First-principles data

crystal & space group & system & functional & ⁷⁵As nuclear quadrupole coupling constant [MHz] & spin-up minus spin-down electron count in the atom's Voronoi cell [electrons] \\
\hline
zinc-blende GaAs & F-43m & W on Ga's site, charge +1, spin 1, about Td symmetry, nucleus: As with 4 Ga at 2.45 to 2.46 Å, 4.72 Å from the atom with the most spin, mean of 12 alike & DD-PBE0 on HSE06 geometries & -3.70 & 0.005 \\